Relaxed structures from a DFT study of Fe on Al's site at the perfect basal screw dislocation in AlN (P63mc)

They can include metastable forms and reference structures, such as a clean host or a free molecule. Learned potentials proposed many of the starting structures, and made any amorphous part.

The defect in the perfect supercell (Al287FeN288, charge -2, net moment 3 μB), relaxed in r2SCAN:
576
Lattice="16.144 -14.9349 0 16.144 14.9349 0 0 0 12.4276" pbc="T T T"
N 17.937 -12.699 0
Al 14.359 -12.458 0
N 14.34 -10.549 0
N 19.784 -10.521 0
Al 17.938 -10.084 0
Al 12.552 -9.973 0
N 12.543 -8.069 0
N 17.939 -8.109 0
N 23.329 -8.069 0
Al 8.959 -7.482 0
Al 14.341 -7.486 0
Al 19.725 -7.517 0
N 8.96 -5.583 0
N 14.341 -5.583 0
N 19.732 -5.599 0
N 25.121 -5.584 0
Al 7.163 -4.987 0
Al 12.549 -4.998 0
Al 17.938 -5.016 0
Al 23.327 -4.998 0
N 7.168 -3.091 0
N 12.552 -3.097 0
N 17.938 -3.108 0
N 23.323 -3.097 0
N 28.7 -3.095 0
Al 3.583 -2.473 0
Al 8.956 -2.5 0
Al 14.348 -2.518 0
Al 19.732 -2.52 0
Al 25.119 -2.506 0
N 3.759 -0.656 0
N 8.972 -0.602 0
N 14.35 -0.615 0
N 19.73 -0.618 0
N 25.108 -0.607 0
N 30.481 -0.601 0
Al 7.161 -0.015 0
Al 12.555 -0.023 0
Al 17.937 -0.03 0
Al 23.318 -0.023 0
Al 28.707 -0.011 0
Fe 1.8 0.154 0
N 7.184 1.89 0
N 12.56 1.878 0
N 17.937 1.87 0
N 23.314 1.877 0
N 28.692 1.892 0
Al 3.587 2.478 0
Al 8.97 2.472 0
Al 14.352 2.464 0
Al 19.73 2.462 0
Al 25.109 2.471 0
N 8.98 4.375 0
N 14.354 4.362 0
N 19.73 4.358 0
N 25.105 4.371 0
Al 7.181 4.961 0
Al 12.562 4.958 0
Al 17.937 4.953 0
Al 23.313 4.958 0
N 17.937 6.845 0
N 12.561 6.854 0
N 23.312 6.855 0
Al 14.356 7.446 0
Al 19.728 7.447 0
Al 8.977 7.451 0
N 14.352 9.336 0
N 19.731 9.335 0
Al 12.568 9.945 0
Al 17.938 9.951 0
N 17.938 11.828 0
Al 14.362 12.439 0
Al 17.043 -7.517 1.545
Al 4.476 -0.009 1.537
N 15.23 -13.034 1.56
Al 17.04 -12.454 1.552
N 11.648 -10.557 1.554
N 17.013 -10.52 1.596
Al 15.238 -9.968 1.56
Al 20.64 -9.968 1.555
N 9.855 -8.073 1.554
N 15.232 -8.062 1.555
N 20.641 -8.062 1.562
Al 11.65 -7.484 1.554
Al 22.429 -7.485 1.554
N 6.276 -5.592 1.553
N 11.65 -5.583 1.554
N 17.039 -5.599 1.552
N 22.43 -5.583 1.554
Al 9.856 -4.993 1.553
Al 15.246 -5.01 1.553
Al 20.63 -5.01 1.551
Al 26.02 -4.993 1.553
N 4.485 -3.114 1.563
N 9.861 -3.094 1.553
N 15.246 -3.104 1.554
N 20.631 -3.105 1.552
N 26.013 -3.094 1.554
Al 6.261 -2.489 1.553
Al 11.653 -2.508 1.553
Al 17.04 -2.521 1.552
Al 22.424 -2.514 1.553
Al 27.812 -2.5 1.553
N 6.305 -0.596 1.574
N 11.66 -0.608 1.554
N 17.04 -0.618 1.553
N 22.42 -0.613 1.553
N 27.795 -0.601 1.553
Al 9.862 -0.016 1.553
Al 15.247 -0.028 1.553
Al 20.627 -0.028 1.553
Al 26.009 -0.016 1.553
Al 31.411 -0.01 1.553
N 4.502 1.901 1.561
N 9.872 1.885 1.554
N 15.248 1.872 1.553
N 20.626 1.872 1.553
N 26.002 1.885 1.553
Al 6.28 2.475 1.556
Al 11.662 2.469 1.554
Al 17.041 2.461 1.553
Al 22.419 2.466 1.553
Al 27.802 2.475 1.552
N 6.298 4.381 1.559
N 11.668 4.369 1.554
N 17.042 4.358 1.554
N 22.417 4.364 1.554
Al 9.873 4.962 1.553
Al 15.25 4.955 1.554
Al 20.625 4.955 1.553
Al 26.003 4.962 1.553
N 15.249 6.849 1.554
N 20.625 6.849 1.554
N 9.875 6.862 1.554
Al 17.043 7.448 1.553
Al 22.415 7.45 1.553
Al 11.668 7.452 1.553
N 11.667 9.349 1.554
N 17.043 9.335 1.554
Al 15.253 9.942 1.551
Al 20.621 9.942 1.554
N 15.239 11.822 1.55
Al 17.044 12.463 1.55
N 0.815 -0.653 1.691
N 17.939 -13.033 3.119
Al 14.347 -12.46 3.106
N 14.332 -10.553 3.114
N 19.736 -10.547 3.109
Al 12.547 -9.973 3.109
Al 17.935 -9.967 3.113
N 12.545 -8.069 3.108
N 17.943 -8.061 3.115
N 23.331 -8.069 3.109
Al 8.959 -7.482 3.107
Al 14.343 -7.486 3.107
Al 19.735 -7.487 3.109
N 8.962 -5.584 3.107
N 14.343 -5.583 3.109
N 19.735 -5.583 3.109
N 25.121 -5.583 3.107
Al 7.165 -4.989 3.105
Al 12.549 -4.998 3.107
Al 17.936 -5.011 3.104
Al 23.326 -4.997 3.107
N 7.173 -3.094 3.108
N 12.552 -3.097 3.106
N 17.937 -3.105 3.106
N 23.323 -3.097 3.107
N 28.702 -3.093 3.107
Al 3.582 -2.495 3.1
Al 8.961 -2.502 3.107
Al 14.348 -2.515 3.106
Al 19.732 -2.52 3.106
Al 25.118 -2.506 3.107
N 3.595 -0.6 3.114
N 8.979 -0.603 3.113
N 14.35 -0.614 3.106
N 19.73 -0.617 3.106
N 25.109 -0.606 3.107
N 30.464 -0.595 3.117
Al 1.785 -0.009 3.086
Al 7.18 -0.009 3.111
Al 12.556 -0.022 3.107
Al 17.937 -0.029 3.106
Al 23.318 -0.022 3.107
Al 28.695 -0.01 3.109
N 7.188 1.893 3.113
N 12.56 1.878 3.107
N 17.937 1.87 3.107
N 23.314 1.878 3.107
N 28.686 1.892 3.11
Al 3.583 2.477 3.097
Al 8.974 2.475 3.108
Al 14.353 2.465 3.107
Al 19.73 2.463 3.107
Al 25.109 2.471 3.107
N 8.982 4.376 3.109
N 14.355 4.363 3.107
N 19.73 4.36 3.107
N 25.104 4.371 3.107
Al 7.185 4.963 3.108
Al 12.563 4.96 3.107
Al 17.937 4.954 3.107
Al 23.312 4.959 3.107
N 17.936 6.848 3.108
N 12.563 6.857 3.107
N 23.311 6.856 3.108
Al 19.729 7.446 3.107
Al 8.978 7.452 3.107
Al 14.357 7.451 3.107
N 14.355 9.344 3.109
N 19.732 9.335 3.109
Al 12.568 9.946 3.106
Al 17.939 9.943 3.105
N 17.945 11.822 3.113
Al 14.362 12.447 3.097
N 15.243 -13.041 4.662
Al 17.043 -12.458 4.659
N 11.646 -10.558 4.663
N 17.036 -10.55 4.669
Al 15.244 -9.975 4.66
Al 20.631 -9.973 4.659
N 9.855 -8.072 4.661
N 15.242 -8.068 4.661
N 20.637 -8.068 4.663
Al 11.651 -7.484 4.661
Al 17.039 -7.487 4.661
Al 22.429 -7.485 4.661
N 6.274 -5.587 4.66
N 11.651 -5.583 4.661
N 17.037 -5.583 4.662
N 22.428 -5.583 4.661
Al 9.857 -4.993 4.66
Al 15.243 -5.001 4.661
Al 20.632 -5.001 4.66
Al 26.019 -4.993 4.66
N 4.485 -3.094 4.662
N 9.863 -3.094 4.661
N 15.245 -3.099 4.66
N 20.631 -3.099 4.661
N 26.013 -3.094 4.661
Al 6.271 -2.498 4.659
Al 11.655 -2.508 4.66
Al 17.04 -2.518 4.659
Al 22.425 -2.511 4.66
Al 27.812 -2.499 4.659
N 0.905 -0.593 4.681
N 6.285 -0.599 4.664
N 11.664 -0.608 4.662
N 17.041 -0.616 4.66
N 22.42 -0.611 4.66
N 27.793 -0.601 4.664
Al 4.482 -0.008 4.655
Al 9.869 -0.015 4.662
Al 15.247 -0.027 4.66
Al 20.627 -0.027 4.66
Al 26.007 -0.016 4.662
Al 31.401 -0.014 4.651
N 4.49 1.896 4.661
N 9.875 1.885 4.662
N 15.249 1.873 4.66
N 20.625 1.873 4.66
N 26 1.885 4.662
Al 6.279 2.477 4.659
Al 11.665 2.471 4.661
Al 17.042 2.463 4.66
Al 22.418 2.467 4.66
Al 27.798 2.475 4.661
N 6.287 4.381 4.662
N 11.669 4.37 4.661
N 17.042 4.36 4.661
N 22.417 4.365 4.66
Al 9.875 4.963 4.661
Al 15.251 4.957 4.66
Al 20.624 4.956 4.661
Al 26.001 4.963 4.661
N 9.876 6.864 4.661
N 15.25 6.853 4.661
N 20.624 6.851 4.662
Al 11.669 7.454 4.66
Al 17.043 7.45 4.66
Al 22.414 7.452 4.66
N 17.042 9.342 4.662
N 11.667 9.352 4.661
Al 20.621 9.947 4.658
Al 15.255 9.951 4.658
N 15.251 11.846 4.658
Al 17.05 12.45 4.652
N 17.942 -13.035 6.214
Al 14.35 -12.462 6.214
N 14.34 -10.556 6.214
N 19.736 -10.551 6.214
Al 12.551 -9.973 6.214
Al 17.937 -9.973 6.214
N 12.548 -8.07 6.214
N 17.939 -8.066 6.214
N 23.33 -8.069 6.214
Al 8.959 -7.482 6.214
Al 14.345 -7.487 6.214
Al 19.734 -7.488 6.214
N 8.961 -5.584 6.214
N 14.343 -5.584 6.214
N 19.733 -5.583 6.214
N 25.12 -5.582 6.214
Al 7.166 -4.99 6.214
Al 12.55 -4.998 6.214
Al 17.937 -5.002 6.214
Al 23.326 -4.997 6.214
N 7.173 -3.093 6.214
N 12.554 -3.097 6.214
N 17.938 -3.1 6.214
N 23.322 -3.097 6.214
N 28.705 -3.091 6.214
Al 3.585 -2.494 6.214
Al 8.963 -2.502 6.214
Al 14.348 -2.513 6.214
Al 19.733 -2.515 6.214
Al 25.118 -2.506 6.214
N 3.597 -0.596 6.214
N 8.974 -0.603 6.214
N 14.352 -0.612 6.214
N 19.73 -0.614 6.214
N 25.106 -0.606 6.214
N 30.493 -0.596 6.214
Al 1.798 -0.004 6.214
Al 7.174 -0.01 6.214
Al 12.559 -0.021 6.214
Al 17.937 -0.028 6.214
Al 23.316 -0.021 6.214
Al 28.705 -0.013 6.214
N 7.183 1.891 6.214
N 12.562 1.879 6.214
N 17.937 1.871 6.214
N 23.312 1.879 6.214
N 28.693 1.89 6.214
Al 3.589 2.478 6.214
Al 8.972 2.475 6.214
Al 14.354 2.466 6.214
Al 19.73 2.463 6.214
Al 25.107 2.472 6.214
N 8.978 4.376 6.214
N 14.356 4.364 6.214
N 19.729 4.36 6.214
N 25.102 4.372 6.214
Al 7.181 4.964 6.214
Al 12.564 4.962 6.214
Al 17.937 4.955 6.214
Al 23.311 4.96 6.214
N 12.565 6.86 6.214
N 17.937 6.851 6.214
N 23.311 6.858 6.214
Al 8.978 7.452 6.214
Al 14.358 7.455 6.214
Al 19.728 7.451 6.214
N 19.73 9.345 6.214
N 14.357 9.351 6.214
Al 12.567 9.947 6.214
Al 17.937 9.95 6.214
N 17.938 11.841 6.214
Al 14.362 12.443 6.214
N 0.905 -0.593 7.747
N 15.243 -13.041 7.766
Al 17.043 -12.458 7.769
N 11.646 -10.558 7.765
N 17.036 -10.55 7.759
Al 15.244 -9.975 7.767
Al 20.631 -9.973 7.769
N 9.855 -8.072 7.767
N 15.242 -8.068 7.766
N 20.637 -8.068 7.764
Al 11.651 -7.484 7.767
Al 17.039 -7.487 7.767
Al 22.429 -7.485 7.767
N 6.274 -5.587 7.767
N 11.651 -5.583 7.767
N 17.037 -5.583 7.766
N 22.428 -5.583 7.767
Al 9.857 -4.993 7.768
Al 15.243 -5.001 7.767
Al 20.632 -5.001 7.767
Al 26.019 -4.993 7.767
N 4.485 -3.094 7.765
N 9.863 -3.094 7.767
N 15.245 -3.099 7.767
N 20.631 -3.099 7.767
N 26.013 -3.094 7.767
Al 6.271 -2.498 7.769
Al 11.655 -2.508 7.767
Al 17.04 -2.518 7.768
Al 22.425 -2.511 7.767
Al 27.812 -2.499 7.768
N 6.285 -0.599 7.763
N 11.664 -0.608 7.766
N 17.041 -0.616 7.768
N 22.42 -0.611 7.768
N 27.793 -0.601 7.763
Al 4.482 -0.008 7.773
Al 9.869 -0.015 7.766
Al 15.247 -0.027 7.768
Al 20.627 -0.027 7.768
Al 26.007 -0.016 7.766
Al 31.4 -0.014 7.776
N 4.49 1.896 7.767
N 9.875 1.885 7.765
N 15.249 1.873 7.767
N 20.625 1.873 7.768
N 26 1.885 7.766
Al 6.279 2.477 7.768
Al 11.665 2.471 7.766
Al 17.042 2.463 7.767
Al 22.418 2.467 7.768
Al 27.798 2.475 7.766
N 6.287 4.381 7.766
N 11.669 4.37 7.766
N 17.042 4.36 7.767
N 22.417 4.365 7.767
Al 9.875 4.963 7.766
Al 15.251 4.957 7.767
Al 20.624 4.956 7.767
Al 26.001 4.963 7.766
N 9.876 6.864 7.766
N 15.25 6.853 7.766
N 20.624 6.851 7.766
Al 11.669 7.454 7.767
Al 17.043 7.45 7.767
Al 22.414 7.452 7.768
N 17.042 9.342 7.766
N 11.667 9.352 7.767
Al 20.621 9.947 7.769
Al 15.255 9.951 7.77
N 15.251 11.846 7.769
Al 17.05 12.45 7.776
N 17.939 -13.033 9.309
Al 14.347 -12.46 9.322
N 14.332 -10.553 9.313
N 19.736 -10.548 9.319
Al 12.547 -9.973 9.319
Al 17.935 -9.967 9.314
N 12.545 -8.069 9.319
N 17.943 -8.061 9.312
N 23.331 -8.069 9.319
Al 8.959 -7.482 9.321
Al 14.343 -7.486 9.32
Al 19.735 -7.487 9.319
N 8.962 -5.584 9.32
N 14.343 -5.583 9.319
N 19.735 -5.583 9.319
N 25.121 -5.583 9.32
Al 7.165 -4.989 9.323
Al 12.549 -4.998 9.321
Al 17.936 -5.011 9.324
Al 23.326 -4.997 9.321
N 7.173 -3.094 9.32
N 12.552 -3.097 9.321
N 17.937 -3.105 9.322
N 23.323 -3.097 9.32
N 28.702 -3.093 9.32
Al 3.582 -2.495 9.327
Al 8.961 -2.502 9.321
Al 14.348 -2.515 9.322
Al 19.732 -2.52 9.322
Al 25.118 -2.506 9.321
N 3.595 -0.6 9.313
N 8.979 -0.603 9.315
N 14.35 -0.614 9.321
N 19.73 -0.617 9.321
N 25.109 -0.606 9.32
N 30.464 -0.595 9.31
Al 1.785 -0.009 9.341
Al 7.18 -0.009 9.316
Al 12.556 -0.022 9.321
Al 17.937 -0.029 9.321
Al 23.318 -0.022 9.321
Al 28.695 -0.01 9.318
N 7.188 1.893 9.315
N 12.56 1.878 9.32
N 17.937 1.87 9.321
N 23.314 1.878 9.321
N 28.686 1.892 9.318
Al 3.583 2.477 9.33
Al 8.974 2.475 9.319
Al 14.353 2.465 9.321
Al 19.73 2.463 9.321
Al 25.109 2.471 9.321
N 8.982 4.376 9.318
N 14.355 4.363 9.32
N 19.73 4.36 9.32
N 25.104 4.371 9.32
Al 7.185 4.963 9.319
Al 12.563 4.96 9.321
Al 17.937 4.954 9.321
Al 23.312 4.959 9.321
N 17.936 6.848 9.32
N 12.563 6.857 9.32
N 23.311 6.856 9.32
Al 19.729 7.446 9.32
Al 8.978 7.452 9.32
Al 14.357 7.451 9.32
N 14.355 9.344 9.318
N 19.732 9.335 9.318
Al 12.568 9.946 9.321
Al 17.939 9.943 9.322
N 17.945 11.822 9.315
Al 14.362 12.447 9.33
N 0.815 -0.653 10.737
N 17.013 -10.52 10.832
N 15.23 -13.034 10.867
Al 17.04 -12.454 10.875
N 11.648 -10.557 10.874
Al 15.238 -9.968 10.868
Al 20.64 -9.968 10.873
N 9.855 -8.073 10.874
N 15.232 -8.062 10.873
N 20.641 -8.062 10.866
Al 11.65 -7.484 10.874
Al 17.043 -7.517 10.882
Al 22.429 -7.485 10.873
N 6.276 -5.592 10.874
N 11.65 -5.583 10.874
N 17.039 -5.599 10.875
N 22.43 -5.583 10.874
Al 9.856 -4.993 10.874
Al 15.246 -5.01 10.874
Al 20.63 -5.01 10.877
Al 26.02 -4.993 10.874
N 4.485 -3.114 10.864
N 9.861 -3.094 10.874
N 15.246 -3.104 10.874
N 20.631 -3.105 10.875
N 26.013 -3.094 10.874
Al 6.261 -2.489 10.874
Al 11.653 -2.508 10.874
Al 17.04 -2.521 10.875
Al 22.424 -2.514 10.874
Al 27.812 -2.5 10.875
N 6.305 -0.596 10.854
N 11.66 -0.608 10.874
N 17.04 -0.618 10.874
N 22.42 -0.613 10.874
N 27.795 -0.601 10.874
Al 4.476 -0.009 10.89
Al 9.862 -0.016 10.874
Al 15.247 -0.028 10.875
Al 20.627 -0.028 10.874
Al 26.009 -0.016 10.875
Al 31.411 -0.01 10.874
N 4.502 1.901 10.866
N 9.872 1.885 10.873
N 15.248 1.872 10.874
N 20.626 1.872 10.874
N 26.002 1.885 10.874
Al 6.28 2.475 10.872
Al 11.662 2.469 10.874
Al 17.041 2.461 10.874
Al 22.419 2.466 10.874
Al 27.802 2.475 10.875
N 6.298 4.381 10.869
N 11.668 4.369 10.873
N 17.042 4.358 10.874
N 22.417 4.364 10.874
Al 9.873 4.962 10.874
Al 15.25 4.955 10.874
Al 20.625 4.955 10.874
Al 26.003 4.962 10.874
N 15.249 6.849 10.873
N 20.625 6.849 10.874
N 9.875 6.862 10.874
Al 17.043 7.448 10.875
Al 22.415 7.45 10.875
Al 11.668 7.452 10.874
N 11.667 9.349 10.874
N 17.043 9.335 10.874
Al 15.253 9.942 10.876
Al 20.621 9.942 10.874
N 15.239 11.822 10.877
Al 17.044 12.463 10.877
